DFT results

Q: What does r2SCAN give for Fe11Ir5 (P4/mmm)?
A: The bulk modulus is 226 GPa.

Task: estimate the r²SCAN+D4 result for Sb4Se3 (R-3m).
Answer: bulk modulus 33 GPa

Q: What does r2SCAN give for SrCaYRuO6 (Pc)?
A: The bulk modulus is 150 GPa.

Q: What does r²SCAN+rVV10 give for Sr4Sn2Se9 (Pbam)?
A: The bulk modulus is 40 GPa.

Task: estimate the PBEsol result for Ti2PtN (Cmcm).
Answer: bulk modulus 235 GPa

Q: What does r²SCAN+rVV10 give for Mg2HgCdSe4 (I-42m)?
A: The bulk modulus is 52 GPa.

Q: What does r2SCAN give for MgBe2N2 (P-3m1)?
A: The bulk modulus is 198 GPa.

Q: What does r²SCAN+rVV10 give for BeB2C2 (Pmmn)?
A: The bulk modulus is 204 GPa.

Task: estimate the r2SCAN result for KInO2 (R-3m).
Answer: bulk modulus 101 GPa

Task: estimate the r2SCAN result for Sm2Fe4Co13 (C2/m).
Answer: bulk modulus 151 GPa

Task: estimate the r2SCAN result for stannite Ag2CdGeSe4.
Answer: bulk modulus 53 GPa

Task: estimate the r2SCAN result for Ba3US7 (Imm2).
Answer: bulk modulus 47 GPa

Task: estimate the PBEsol result for La2ReO5 (I4/m).
Answer: bulk modulus 145 GPa

Q: What does r²SCAN+rVV10 give for RbTbSe2 (R-3m)?
A: The bulk modulus is 42 GPa.

Q: What does r2SCAN give for CuSeCN (R3m)?
A: The bulk modulus is 45 GPa.

Task: estimate the PBEsol result for V7Cr (I4/mmm).
Answer: bulk modulus 206 GPa

Task: estimate the r2SCAN result for HfNi2Al5 (I4/mmm).
Answer: bulk modulus 135 GPa

Q: What does r2SCAN give for La6FeSn2 (Fm-3m)?
A: The bulk modulus is 40 GPa.

Q: What does r2SCAN give for Ti2Ta4Al7 (R-3m)?
A: The bulk modulus is 147 GPa.

Q: What does r2SCAN give for ScPdGa (Pnma)?
A: The bulk modulus is 115 GPa.

Q: What does r2SCAN give for TaIrZn (Cmcm)?
A: The bulk modulus is 226 GPa.

Q: What does r²SCAN+rVV10 give for Bi3AsTe3 (P21/m)?
A: The bulk modulus is 29 GPa.

Task: estimate the r²SCAN+rVV10 result for CdGe2I6 (P-31m).
Answer: bulk modulus 18 GPa

Task: estimate the r2SCAN result for Ho5Sb3 (P63/mcm).
Answer: bulk modulus 74 GPa

Q: What does r2SCAN give for SrLaInO4 (Pnma)?
A: The bulk modulus is 118 GPa.

Task: estimate the r²SCAN+rVV10 result for spinel CuIr2S4.
Answer: bulk modulus 131 GPa

Task: estimate the r2SCAN result for Chevrel phase InMo6Se8 (R-3).
Answer: bulk modulus 37 GPa

Task: estimate the r2SCAN result for Cs2CrCl4 (I4/mmm).
Answer: bulk modulus 21 GPa

Q: What does r2SCAN give for Li2CuSn (F-43m)?
A: The bulk modulus is 58 GPa.

Task: estimate the r2SCAN result for TiNi6Zn5 (P2/m).
Answer: bulk modulus 171 GPa

Task: estimate the r²SCAN+rVV10 result for Rb3Cu8Se6 (C2/m).
Answer: bulk modulus 44 GPa

Task: estimate the PBEsol result for stannite Cu2HgSiTe4 (I-42m).
Answer: bulk modulus 57 GPa